Computed values

[r²SCAN+rVV10] RbAgTe (I41md): highest hole effective mass in any crystal direction = 1.79 m_0, vertical energy spacing from the valence band edge to the next band below = 0.61 eV, smallest splitting between the lowest and next conduction bands near the conduction band minimum = 1.89 eV, smallest energy separation to the next band among states near the valence band maximum = 0.46 eV
[r²SCAN+rVV10] InCl (Cmcm): highest hole effective mass in any crystal direction = 1.79 m_0, vertical energy spacing from the valence band edge to the next band below = 2.13 eV, smallest splitting between the lowest and next conduction bands near the conduction band minimum = 1.11 eV, smallest energy separation to the next band among states near the valence band maximum = 1.95 eV, avg. intralayer hole eff. mass = 0.26 m_0
[r2SCAN] rhombohedral Pb4AlSb3O13 (R3m, #160): highest hole effective mass in any crystal direction = 15.47 m_0, vertical energy spacing from the valence band edge to the next band below = 0.27 eV, smallest splitting between the lowest and next conduction bands near the conduction band minimum = 1.35 eV, smallest energy separation to the next band among states near the valence band maximum = 0.07 eV, splitting between the spin-up and spin-down conduction band minima = 0.00 eV, depth of the highest opposite-spin valence state below the valence band maximum = 0.00 eV
[r2SCAN] orthorhombic LiCaSb (Pnma, #62): highest hole effective mass in any crystal direction = 0.70 m_0, vertical energy spacing from the valence band edge to the next band below = 0.19 eV, smallest splitting between the lowest and next conduction bands near the conduction band minimum = 0.00 eV, smallest energy separation to the next band among states near the valence band maximum = 0.11 eV, max(⟨me*⟩, ⟨mh*⟩) = 0.50 m_0
[r²SCAN+rVV10] tetragonal CuFeSe2 (I-42d, #122): highest hole effective mass in any crystal direction = 1.32 m_0, vertical energy spacing from the valence band edge to the next band below = 0.09 eV, smallest splitting between the lowest and next conduction bands near the conduction band minimum = 0.06 eV, smallest energy separation to the next band among states near the valence band maximum = 0.01 eV
[r²SCAN+rVV10] orthorhombic InS (Pnnm): highest hole effective mass in any crystal direction = 0.93 m_0, vertical energy spacing from the valence band edge to the next band below = 1.00 eV, smallest splitting between the lowest and next conduction bands near the conduction band minimum = 0.63 eV, smallest energy separation to the next band among states near the valence band maximum = 0.56 eV, max(⟨me*⟩, ⟨mh*⟩) = 0.45 m_0, contrast in directionality between electrons and holes = 9.1
[r2SCAN] BaZnInP2 (R-3m): highest hole effective mass in any crystal direction = 0.561 m_0, vertical energy spacing from the valence band edge to the next band below = 0.44 eV, max(⟨me*⟩, ⟨mh*⟩) = 0.27 m_0
[r2SCAN] alpha-MgCl2 (R-3m, #166): highest hole effective mass in any crystal direction = 5.47 m_0, vertical energy spacing from the valence band edge to the next band below = 0.29 eV, smallest splitting between the lowest and next conduction bands near the conduction band minimum = 1.27 eV, smallest energy separation to the next band among states near the valence band maximum = 0.20 eV, mean intralayer effective mass of holes with the r²SCAN functional = 5.47 m_0
[r²SCAN+rVV10] monoclinic BiCuHgS3 (Pc, #7): highest hole effective mass in any crystal direction = 2.36 m_0, hole DOS mass = 2.04 m_0, vertical energy spacing from the valence band edge to the next band below = 0.11 eV, smallest energy separation to the next band among states near the valence band maximum = 0.03 eV
[r2SCAN] PdZr2Se4 (Pm): highest hole effective mass in any crystal direction = 2.11 m_0, hole DOS mass = 0.66 m_0, vertical energy spacing from the valence band edge to the next band below = 0.18 eV, smallest energy separation to the next band among states near the valence band maximum = 0.17 eV
[r²SCAN+rVV10] TlAgSe (Pnma): highest hole effective mass in any crystal direction = 0.84 m_0, vertical energy spacing from the valence band edge to the next band below = 0.28 eV, smallest splitting between the lowest and next conduction bands near the conduction band minimum = 0.00 eV, smallest energy separation to the next band among states near the valence band maximum = 0.00 eV, max(⟨me*⟩, ⟨mh*⟩) = 0.62 m_0
[r²SCAN+rVV10] SbSeBr (P3m1): highest hole effective mass in any crystal direction = 1.00 m_0, hole DOS mass = 1.99 m_0, vertical energy spacing from the valence band edge to the next band below = 1.68 eV, smallest energy separation to the next band among states near the valence band maximum = 1.53 eV
[r²SCAN+rVV10] ZrCuSiAs-type LaZnAsO (P4/nmm, #129): highest hole effective mass in any crystal direction = 1.93 m_0, vertical energy spacing from the valence band edge to the next band below = 0.00 eV, smallest splitting between the lowest and next conduction bands near the conduction band minimum = 0.70 eV, smallest energy separation to the next band among states near the valence band maximum = 0.00 eV
[r²SCAN+rVV10] brucite Mg(OH)2 (P-3m1, #164): highest hole effective mass in any crystal direction = 4.93 m_0, vertical energy spacing from the valence band edge to the next band below = 0.00 eV, smallest splitting between the lowest and next conduction bands near the conduction band minimum = 3.84 eV, smallest energy separation to the next band among states near the valence band maximum = 0.00 eV, avg. intralayer hole eff. mass = 3.57 m_0
[r²SCAN+rVV10] CaMgGe (Pnma): highest hole effective mass in any crystal direction = 0.90 m_0, vertical energy spacing from the valence band edge to the next band below = 0.11 eV, smallest splitting between the lowest and next conduction bands near the conduction band minimum = 0.00 eV, smallest energy separation to the next band among states near the valence band maximum = 0.06 eV, max(⟨me*⟩, ⟨mh*⟩) = 0.56 m_0, contrast in directionality between electrons and holes = 18.6
[r2SCAN] Na3AuO (Pm-3m): highest hole effective mass in any crystal direction = 1.30 m_0, vertical energy spacing from the valence band edge to the next band below = 0.31 eV, smallest splitting between the lowest and next conduction bands near the conduction band minimum = 3.98 eV, smallest energy separation to the next band among states near the valence band maximum = 0.22 eV, max(⟨me*⟩, ⟨mh*⟩) = 1.30 m_0
[r²SCAN+rVV10] orthorhombic CsGeIBr2 (Amm2, #38): highest hole effective mass in any crystal direction = 0.23 m_0, vertical energy spacing from the valence band edge to the next band below = 1.84 eV, smallest splitting between the lowest and next conduction bands near the conduction band minimum = 0.32 eV, smallest energy separation to the next band among states near the valence band maximum = 1.74 eV, splitting between the spin-up and spin-down conduction band minima = 0.00 eV, depth of the highest opposite-spin valence state below the valence band maximum = 0.00 eV
[r²SCAN+rVV10] orthorhombic NaCdSb (Pnma, #62): highest hole effective mass in any crystal direction = 0.75 m_0, vertical energy spacing from the valence band edge to the next band below = 0.04 eV, smallest splitting between the lowest and next conduction bands near the conduction band minimum = 0.13 eV, smallest energy separation to the next band among states near the valence band maximum = 0.00 eV, max(⟨me*⟩, ⟨mh*⟩) = 0.49 m_0, contrast in directionality between electrons and holes = 25.9
[r²SCAN+rVV10] orthorhombic ordered Mg0.5Zn0.5As2 (F222, #22): highest hole effective mass in any crystal direction = 0.96 m_0, vertical energy spacing from the valence band edge to the next band below = 0.60 eV, smallest splitting between the lowest and next conduction bands near the conduction band minimum = 0.25 eV, smallest energy separation to the next band among states near the valence band maximum = 0.48 eV, max(⟨me*⟩, ⟨mh*⟩) = 0.34 m_0
[r2SCAN] LiBiO2 (Ibam): highest hole effective mass in any crystal direction = 10.21 m_0, vertical energy spacing from the valence band edge to the next band below = 0.08 eV, smallest splitting between the lowest and next conduction bands near the conduction band minimum = 0.00 eV, smallest energy separation to the next band among states near the valence band maximum = 0.00 eV, splitting between the spin-up and spin-down conduction band minima = 0.00 eV, depth of the highest opposite-spin valence state below the valence band maximum = 0.00 eV
[r2SCAN] CuCrS2 (R3m): highest hole effective mass in any crystal direction = 1.54 m_0, vertical energy spacing from the valence band edge to the next band below = 0.00 eV, smallest splitting between the lowest and next conduction bands near the conduction band minimum = 0.50 eV, smallest energy separation to the next band among states near the valence band maximum = 0.00 eV
[r²SCAN+rVV10] trigonal Ba2H3Br (P-3m1, #164): highest hole effective mass in any crystal direction = 28.11 m_0, vertical energy spacing from the valence band edge to the next band below = 2.50 eV, smallest splitting between the lowest and next conduction bands near the conduction band minimum = 0.93 eV, smallest energy separation to the next band among states near the valence band maximum = 2.26 eV, max(⟨me*⟩, ⟨mh*⟩) = 0.53 m_0, electron–hole mass asymmetry (larger mean mass divided by smaller) = 1.10
[r2SCAN] orthorhombic Ga3AsS3 (Pmn21, #31) (remark: or more): highest hole effective mass in any crystal direction = 50 m_0
[r2SCAN] trigonal SrMn2Bi2 (P-3m1, #164): highest hole effective mass in any crystal direction = 1.33 m_0, vertical energy spacing from the valence band edge to the next band below = 0.00 eV, smallest splitting between the lowest and next conduction bands near the conduction band minimum = 0.60 eV, smallest energy separation to the next band among states near the valence band maximum = 0.00 eV